Task: estimate the PBEsol+DMFT result for a neutral vacant indium site (VIn) in CoNiInSb (Pmma) (32-atom cell).
Answer: largest lasting moment of a d shell in the paramagnet 0.792 μB and largest instantaneous moment of a d shell 1.548 μB

Q: What does PBEsol+DMFT give for ScMn6Ge6 (P6/mmm)?
A: The largest lasting moment of a d shell in the paramagnet is 1.816 μB and the largest instantaneous moment of a d shell is 2.563 μB.

Q: What does PBEsol+DMFT give for a (110)-oriented TiMn2Al surface (Fm-3m) (6.2 Å film)?
A: The largest lasting moment of a d shell in the paramagnet is 2.856 μB and the largest instantaneous moment of a d shell is 3.189 μB.

Q: What does PBEsol+DMFT give for RhCo6Pd (Amm2)?
A: The largest lasting moment of a d shell in the paramagnet is 0.910 μB, the largest instantaneous moment of a d shell is 1.667 μB and the mass enhancement of the quasiparticles is 2.297.

Task: estimate the PBEsol+DMFT result for MnCoGa2 (P4/mmm).
Answer: largest lasting moment of a d shell in the paramagnet 2.786 μB and largest instantaneous moment of a d shell 3.138 μB

Task: estimate the PBEsol+DMFT result for Sc3MoO6 (R-3).
Answer: largest lasting moment of a d shell in the paramagnet 2.700 μB and largest instantaneous moment of a d shell 2.886 μB

Q: What does PBEsol+DMFT give for MoTe2 (P-6m2)?
A: The largest lasting moment of a d shell in the paramagnet is 0.045 μB and the largest instantaneous moment of a d shell is 1.785 μB.

Task: estimate the PBEsol+DMFT result for a neutral vacant iron site (VFe) (site 2 of 2) in Fe2Pt (Pnma) (24-atom cell).
Answer: largest lasting moment of a d shell in the paramagnet 2.448 μB and largest instantaneous moment of a d shell 2.737 μB

Task: estimate the PBEsol+DMFT result for FeRhCu2 (I-4m2).
Answer: largest lasting moment of a d shell in the paramagnet 2.539 μB and largest instantaneous moment of a d shell 2.757 μB

Q: What does PBEsol+DMFT give for Cs2NaFeH6 (P-3m1)?
A: The largest lasting moment of a d shell in the paramagnet is 1.147 μB and the largest instantaneous moment of a d shell is 1.640 μB.

Task: estimate the PBEsol+DMFT result for SrNi4O8 (R-3m).
Answer: largest lasting moment of a d shell in the paramagnet 1.681 μB and largest instantaneous moment of a d shell 1.775 μB

Task: estimate the PBEsol+DMFT result for a neutral vacant tantalum site (VTa) (site 1 of 2) in ordered Ta0.75Nb0.25Co3 (Cmmm) (32-atom cell).
Answer: largest lasting moment of a d shell in the paramagnet 0.438 μB and largest instantaneous moment of a d shell 1.732 μB

Q: What does PBEsol+DMFT give for neutral hydrogen at an interstitial site (H_i) in antiperovskite Co3PdN (35-atom cell)?
A: The largest lasting moment of a d shell in the paramagnet is 1.097 μB and the largest instantaneous moment of a d shell is 1.702 μB.

Task: estimate the PBEsol+DMFT result for the (001) surface of YNi4Sb2 (P42/mnm) (10.0 Å film).
Answer: largest lasting moment of a d shell in the paramagnet 0.259 μB, largest instantaneous moment of a d shell 0.992 μB and mass enhancement of the quasiparticles 1.768

Q: What does PBEsol+DMFT give for the (110) surface of CrTiZrN3 (I4mm) (4.3 Å film)?
A: The largest lasting moment of a d shell in the paramagnet is 3.562 μB and the largest instantaneous moment of a d shell is 3.742 μB.

Task: estimate the PBEsol+DMFT result for MgZr2Mo (P4/mmm).
Answer: largest lasting moment of a d shell in the paramagnet 0.106 μB, largest instantaneous moment of a d shell 1.725 μB and mass enhancement of the quasiparticles 1.040

Task: estimate the PBEsol+DMFT result for Ti3Fe2In (P4/mmm).
Answer: largest lasting moment of a d shell in the paramagnet 0.173 μB, largest instantaneous moment of a d shell 1.690 μB and mass enhancement of the quasiparticles 1.246

Q: What does PBEsol+DMFT give for C40 CrSi2 (P6222)?
A: The largest lasting moment of a d shell in the paramagnet is 0.033 μB and the largest instantaneous moment of a d shell is 1.817 μB.

Q: What does PBEsol+DMFT give for Mn substituting for Co in Mo3Co (Pm-3n) (1 in 8)?
A: The largest lasting moment of a d shell in the paramagnet is 1.592 μB and the largest instantaneous moment of a d shell is 2.518 μB.

Task: estimate the PBEsol+DMFT result for a neutral ruthenium-on-zirconium antisite defect (RuZr) in Zr4Ru (I4/m) (25-atom cell).
Answer: largest lasting moment of a d shell in the paramagnet 0.092 μB and largest instantaneous moment of a d shell 1.542 μB

Q: What does PBEsol+DMFT give for a silver-for-ruthenium substitution (AgRu) in RuFeRhGa (F-43m) (1 in 8)?
A: The largest lasting moment of a d shell in the paramagnet is 2.829 μB and the largest instantaneous moment of a d shell is 2.997 μB.

Q: What does PBEsol+DMFT give for MnFe3Co (Imm2)?
A: The largest lasting moment of a d shell in the paramagnet is 0.815 μB, the largest instantaneous moment of a d shell is 2.205 μB and the mass enhancement of the quasiparticles is 1.964.

Q: What does PBEsol+DMFT give for Ti3Fe8Al (P3m1)?
A: The largest lasting moment of a d shell in the paramagnet is 0.910 μB and the largest instantaneous moment of a d shell is 2.002 μB.

Task: estimate the PBEsol+DMFT result for rutile vanadium(IV) oxide.
Answer: largest lasting moment of a d shell in the paramagnet 0.652 μB, largest instantaneous moment of a d shell 1.573 μB and mass enhancement of the quasiparticles 2.030